DFT results

Within r²SCAN+rVV10, a free-standing (101) film of 8 cation layers cut from polar orthorhombic (Pca21) Hf0.5Zr0.5O2 (polar axis c, Hf and Zr in alternate planes, with 2 H2O taken up on each face and 1 × (H⁺ taken off on the positive face and H⁺ added on the negative face) per 37 Å² cell) (remark: the same calculation in HSE06 missed its lab check; sensitive to the arrangement of H; the k-mesh can miss a band edge) is found to have an ionization energy (IE) from the bulk VBM at the face with positive polarization charge of 6.78 eV and a depth of the bulk valence band maximum below the vacuum level of the negative polar face of 5.52 eV.
Within harmonic transition-state theory on rev-vdW-DF2, the reaction CH* → C* + H* on Si-terminated ZrSi2(021) (axes c < a < b) (remark: this method missed its lab check on barriers) is found to have a log10 k_fwd (s⁻¹) at 200 °C of -3.0, a log10 k_fwd (s⁻¹) at 300 °C of -0.1, a log10 k_fwd (s⁻¹) at 400 °C of 1.9 and a log10 of the reverse rate constant in s⁻¹ at 300 °C, per site at unit coverages of 0.0.
Within HISS, a stack of HfO2/SiO2 on Si0.5Ge0.5(001) strained to Si (interface 3, the second interface of SiO2 with HfO2) (remark: one small model of the interface; the alloy is an ordered stand-in; the same calculation in HSE06 missed its lab check) is found to have a valence band offset, VBM of amorphous SiO2 minus VBM of amorphous HfO2 of -0.75 eV and an electron barrier height from the amorphous SiO2 CBM to the amorphous HfO2 CBM of -1.44 eV.
Within r²SCAN+rVV10, the reaction Zr(NMe2)4 → C8H23N4Zr* + H* (by C-H scission; Zr(NMe2)4 = tetrakis(dimethylamido)zirconium) at a full inhibitor layer of bis(dimethylamino)dimethylsilane (bound by SiMe2(NMe2)2 → SiC4H12N* + C2H6N*; 1.3 per nm²), less one molecule per cell, on W (110), bare (1.48 nm² supercell) (remark: not checked against measurements) is found to have a ΔETS (vs. separated reactants) of -2.16 eV, a transition-state destabilization by the inhibitor (positive if raised), inhibited minus uninhibited surface at their respective best sites of 1.62 eV and an E(adsorbed products) − E(separated reactants) of -3.34 eV.
Within LAK, Pt2ZrIn (Fm-3m) (r2SCAN structure) (remark: the lattice has imaginary phonons at 295 K in one or more functionals) is found to have a ρ₀λ product (constant mean free path approximation) of 9.95 ×10⁻¹⁶ Ω m².
Within DFT-PBEsol, Li7Ge2 (Cmmm, No. 65) (crystal structure from r2SCAN, cell edges c, a, b in order of increasing length) is found to have an areal ballistic conductance for transport normal to the (111) plane of 0.211 ×10¹⁵ S/m².
Within LAK ΔSCF on r²SCAN geometries, an O atom (of a hydroxyl; neighbours Ga at 1.90 Å (which has 4 O), In at 2.32 Å (6 O); H at 0.982 Å; 0.98 Å from the defect) at interstitial H (charge -1; as a hydroxyl; nearest metals Ga at 2.4 Å, Zn at 2.6 Å, In at 2.8 Å, Ga at 3.1 Å and Zn at 3.3 Å) in amorphous InGaZnO4 (remark: a learned potential made the glass; metals trap two of the electrons, and in HSE06 such forms are almost never as stable as charge +1; includes a lasting rearrangement of the glass; without the cell's charged background, about 0.2 eV higher per unit of positive charge) is found to have an O 1s XPS binding energy shift vs. the mean over O atoms in the defect-free film of 1.45 eV.
The reaction O-H* + Hf(OtBu)4 → O-Hf(OtBu)3* + tBuOH (Hf(OtBu)4 = tetrakis(tert-butoxo)hafnium) at a full inhibitor layer of acetylacetone (enol) (bound by Hacac + OH* → C5H7O2* + H2O; 3.3 per nm²), less one molecule per cell, on amorphous HfO2 with 6.7 OH per nm² (1.19 nm² cell) was studied in HSE06-D3(BJ)//r²SCAN+rVV10 (remark: not checked against measurements; a surface atom is drawn up, over an unknown barrier; one patch of a glass that a learned potential made), where its E(adsorbed products) − E(separated reactants) equals 0.75 eV and its reaction energy from the separated reactants to the separated products equals 1.04 eV.
Tricarbonyl(cycloheptatriene)molybdenum adsorbed on a full inhibitor layer of trimethoxy(propyl)silane (bound by Si(nPr)(OMe)3 → SiC5H13O2* + CH2O* + ½ H2; 2.0 per nm²), less one molecule per cell, on bare Mo(110) (1.54 nm² cell, gas at 10 Pa) was studied in transition-state theory on rev-vdW-DF2//r²SCAN+rVV10 (remark: not checked against measurements; a structure isn't fully relaxed; with estimated vibrations), where its log₁₀ of the equilibrium fractional surface coverage of the undissociated molecule at 250 °C, reactions excluded equals 0.0.
Within DD-PBE0 on HSE06 geometries, the complex formed by an aluminum dopant on a silicon site and a nitrogen monovacancy in Si2N2O (Cmc2_1, No. 36) (+1 charge state, S = 1/2, symmetry close to C1) (remark: this charge is never the stable one; not fully relaxed) is found to have a total net spin on aluminum atoms of 0.02 electrons, a total net spin on nitrogen atoms of 0.23 electrons, a total net spin on oxygen atoms of 0.09 electrons and a total net spin on silicon atoms of 0.66 electrons.
Within ωB97M-V//r²SCAN+rVV10, the reaction O-AlCl2* + NH3 → O-AlCl(NH2)* + HCl (co-reactant's ligand exchange; following O-H* + AlCl3 → O-AlCl2* + HCl; the grafted Al is bonded to one O and one OH of the surface) on α-cristobalite SiO2(101) with 4.9 single Si-OH groups per nm² (1.63 nm² surface cell) (remark: not checked against measurements) is found to have an energy of adsorption before reaction, with negative values for bound states of -0.93 eV and a reaction energy from separated reactants to separated products of 0.75 eV.
An O atom (bonded to 2 In and 1 Ga at 1.82 to 2.09 Å) in amorphous In-Ga-Zn-O (In:Ga:Zn = 1:3:2) (pristine, quenched model 3) was studied in DFT (r2SCAN) (remark: such values missed their lab check; a learned potential made the glass), where its ¹⁷O quadrupole coupling C_Q (eQV_zz/h) equals 4.29 MHz and its EFG tensor asymmetry equals 0.87.
A free-standing (110) slab, 1.81 nm thick, of MoSi2 (I4/mmm, No. 139) (at 300 K, for charge transport in the [1-10] direction in a slab of 8 atomic planes) was studied in PBEsol + non-self-consistent spin-orbit coupling on rescaled r²SCAN geometries (remark: not checked against measurements), where its ballistic conductance per unit width at E − EF = -0.2 eV equals 5.02 G₀/nm, its ballistic conductance per unit width at E − EF = -0.1 eV equals 4.05 G₀/nm, its ballistic conductance per unit width at E − EF = +0.1 eV equals 9.24 G₀/nm and its ballistic conductance per unit width at E − EF = +0.2 eV equals 9.85 G₀/nm.
Within transition-state theory on optB88-vdW//r²SCAN+rVV10, the reaction O-H* + RuCp2 → O-Ru(C5H5)* + CpH (RuCp2 = bis(cyclopentadienyl)ruthenium) on β-Si3N4(0001) with 6.0 OH and 6.0 NH per nm² (1.50 nm² cell, gas at 10 Pa) (remark: not checked against measurements; the slab has a lower form) is found to have an Arrhenius desorption energy E_des of the gaseous product, T = 250 °C of 1.38 eV and a common logarithm of k_des in s⁻¹ for the volatile product at 250 °C of 5.7.
The reaction Hf(OtBu)4 → Hf(OtBu)3* + OtBu* (Hf(OtBu)4 = tetrakis(tert-butoxo)hafnium) at a full inhibitor layer of acetylacetone (enol) (bound by Hacac → C5H7O2* + ½ H2; 2.5 per nm²) on bare Ru(0001) (1.57 nm² cell) was studied in r²SCAN+rVV10 (remark: an unconfirmed saddle; the inhibitors move aside, over an unknown barrier), where its q_Bader of the reacting Ru atom at the transition state equals 0.08 e, its q_Bader of the reacting Hf atom at the transition state equals 2.62 e and its q_Bader of the reacting O atom at the transition state equals -1.17 e.
Interstitial Mo in monoclinic ZrO2 (P21/c) was studied in G₀W₀@r²SCAN + r²SCAN relaxation energies (remark: a lower state may be missing; less sure for a partly filled d or f shell; an unsure finite-size correction; the host's gap may be too narrow; not converged with the cell's size; not checked against measurements), where its (6+/5+) charge transition level above the VBM equals 0.57 eV, its (5+/4+) charge transition level above the VBM equals 1.58 eV and its (4+/3+) charge transition level above the VBM equals 1.94 eV.
An O atom (bonded to 1 Ga and 3 Zn; 3.32 Å from the defect) at an O vacancy (charge +2; the missing O was bonded to 2 Ga and 2 Zn; nearest metals Zn at 1.6 Å, Zn at 2.1 Å, Ga at 2.4 Å, Ga at 2.9 Å and Zn at 3.1 Å) in amorphous gallium zinc oxide with an atomic Ga:Zn ratio of 1:2 was studied in DFT (r2SCAN) (remark: not checked against measurements; a learned potential made the glass; includes a lasting rearrangement of the glass; without the cell's charged background, about 0.2 eV higher per unit of positive charge; with the core hole its sign may differ), where its initial-state O 1s binding energy relative to the average for oxygen in the defect-free film equals 0.27 eV and its initial-state contribution to the O 1s binding energy shift, referenced to the same atom with no defect present equals -0.14 eV.
Within LAK on r²SCAN geometries, an O atom (bonded to 1 In, 1 Ga and 1 Zn; 3.54 Å from the defect) at an O vacancy (charge 0; the missing O was bonded to 3 In and 1 Zn; nearest metals Zn at 1.7 Å, In at 1.8 Å, In at 2.2 Å, In at 2.6 Å and Zn at 3.5 Å) in amorphous In-Ga-Zn-O (In:Ga:Zn = 2:1:1) (remark: such values missed their lab check; a learned potential made the glass) is found to have a ¹⁷O quadrupole coupling C_Q (eQV_zz/h) of 5.00 MHz.
Within ωB97M-V//ωB97X-D3(BJ), the gas-phase dissociation SnHBr3⁻ → SnBr3 + H⁻ (remark: not checked against measurements) is found to have a dissociation energy D_0 of 4.11 eV.
the Al(001)/P4mm-PbZr0.5Ti0.5O3(001)/Al(001) junction in short circuit (17 cation planes thick, ending in PbO, ordered alloy, fcc Al strained to fit the film, abrupt single-domain model) was studied in TASK on r²SCAN+rVV10 geometries (remark: the same calculation in r2SCAN+rVV10 missed its lab check; an electrode reconstructed; includes any change in the interface's bonding), where its ferroelectric modulation of the electron barrier height (polarisation away from minus towards the electrode) equals 0.87 eV.
Within HSE06 at r²SCAN's lattice, the complex formed by a boron substitutional and carbon in an interstitial position in Si (charge 0, C2v symmetry, local vibrational mode: the 3rd highest of 4, an asymmetric Si-B-Si stretch) is found to have an ω_harm (64-site cell, 1 k-point) of 681 cm^-1.
the gas-phase reaction (CH3)2NNH2 → N(CH3)2 + NH2 was studied in rev-vdW-DF2//PBE0-D3(BJ) (remark: not checked against measurements), where its reaction enthalpy at 298 K equals 262.6 kJ/mol.
HF2⁻-induced rupture of the Si–H bond of Si(OH)3-H in aqueous media (explicit solvation by 3 further H2O, 1 mol dm⁻³ etchant, by an associative mechanism) was studied in ωB97M-V/SMD//B3LYP-D4 (remark: this method missed its lab check), where its Gibbs energy of activation at 25 °C taken as the largest increase from the reactants or any preceding minimum equals 56.1 kJ/mol, its log10 of the pseudo-first-order Eyring rate constant per bond in s⁻¹ at 25 °C and 1 mol/L etchant equals 3.0 and its log_10 of the per-bond second-order Eyring rate constant (M⁻¹ s⁻¹) at 25 °C in the dilute limit equals 3.0.
Within r²SCAN with HSE06 band edges, a rhodium dopant on a germanium site in zinc-blende Ge0.5Si0.5 is found to have a max. stable charge state q of 1 e and a lowest thermodynamically stable charge state of -1 e.
Within ωB97M-V/SMD//B3LYP-D4 with no outer waters, the aqueous conversion of [Zr(CO3)(OH)2(H2O)3] (pentagonal bipyramidal, singlet, ligand bound by 2 O) to [Zr(HCO3)(OH)3(H2O)2] (octahedral, singlet, ligand bound by 1 O, protonated at O) (balanced by liquid water; ligand, in any protonation state: carbonate) (remark: not checked against measurements) is found to have a standard ΔG at 25 °C of 5.2 kJ/mol.
Within HSE06-D3(BJ)//r²SCAN+rVV10, the reaction InMe3 → InMe2* + Me* (dissociative adsorption) on bare α-Al2O3(0001) (1.37 nm² supercell) is found to have a computed energy gap of the unreacted thin slab including surface states of 6.16 eV, a vacuum-referenced highest occupied level of the unreacted slab of -7.44 eV and a slab LUMO energy relative to vacuum before the reaction step of -1.28 eV.
Within unimolecular rate theory on ωB97M-V//PBE0-D3(BJ), gaseous CH2CHNCH2 (at 10 Pa with 100 Pa N2 as the bath gas) (remark: this method missed its lab check on main-group rates; faster routes may be missing) is found to have a log10 of an upper bound on the summed rates of all one-step unimolecular decomposition channels in s⁻¹ at 100 °C of -32.0, a log10 of an upper bound on the summed rates of all one-step unimolecular decomposition channels in s⁻¹ at 200 °C of -21.4, a log10 of an upper bound on the summed rates of all one-step unimolecular decomposition channels in s⁻¹ at 300 °C of -14.6, a log10 of an upper bound on the summed rates of all one-step unimolecular decomposition channels in s⁻¹ at 400 °C of -9.9 and a temperature at which the maximum estimate of the total one-step unimolecular dissociation rate reaches 0.01 s⁻¹ of 710 °C.
the reaction Al(CH2CHCH2)(N(CH3)2)2* → Al(CH2CHCH2)(N(CH3)2)* + N(CH3)2* on Al/Ir-terminated IrAl(110) was studied in harmonic transition-state theory on RPBE//rev-vdW-DF2, where its log10 k_fwd (s⁻¹) at 200 °C equals 4.6, its log10 k_fwd (s⁻¹) at 300 °C equals 6.2, its log10 k_fwd (s⁻¹) at 400 °C equals 7.3, its log10 of the reverse rate constant in s⁻¹ at 300 °C, per site at unit coverages equals 7.9 and its base-10 logarithm of the reactive sticking coefficient at 300 °C equals -3.6.
the gas-phase reaction SiMe3(OEt) + H2O → SiMe2(OH)(OEt) + CH4 was studied in transition-state theory on PBE0-D3(BJ) (remark: not checked against measurements; the barrier from the reactants' complex may be much higher), where its log10 k_eff (s⁻¹) per molecule at 100 Pa co-reactant pressure and 200 °C equals -17.4, its log10 k_eff (s⁻¹) per molecule at 100 Pa co-reactant pressure and 300 °C equals -14.0 and its log10 k_eff (s⁻¹) per molecule at 100 Pa co-reactant pressure and 400 °C equals -11.6.
Within CCSD(T)//PBE0-D3(BJ), the gas-phase reaction GaMe2(NHMe) → GaHMe2 + HN=CH2 (remark: not checked against measurements) is found to have a ΔH‡_298K for a single step of 164.4 kJ/mol.
Within transition-state theory on r²SCAN+rVV10, the reaction [C2H3O2]* + HfCl4 → Cl* + [C2H3O2]HfCl3* at a full inhibitor layer of acetic acid (bound by AcOH + OH* → C2H3O2* + H2O; 3.8 per nm²), less one molecule per cell, on OH-terminated disordered RuO2 layer on Ru(0001) at 3.8 OH/nm², modelling native ruthenium oxide (in-plane cell area 1.57 nm², pressure of the gas 10 Pa) (remark: not checked against measurements; one patch of a glass that a learned potential made; the reference layer relaxed to a lower form; with estimated vibrations) is found to have a log10(A / s⁻¹) for the reaction from the adsorbed state at 250 °C of 13.1 and a log10 of the surface reaction rate constant relative to the adsorbed state, k in s⁻¹, T = 250 °C of 7.3.
Within rev-vdW-DF2, the reaction Rh(CH3CH(CH2)CH3)(PF3)2* → Rh(PF3)2* + CH3CH(CH2)CH3* on Al/Rh-terminated RhAl(110) is found to have a rhodium-carbon distance in the activated complex (bond being broken) of 2.45 Å, a modulus of the imaginary harmonic frequency of the transition structure on a rigid slab of 114 cm^-1, a total net Bader charge of the adsorbed species in the TS geometry of -1.34 e and a zero-point energy correction to the forward activation energy of -0.07 eV.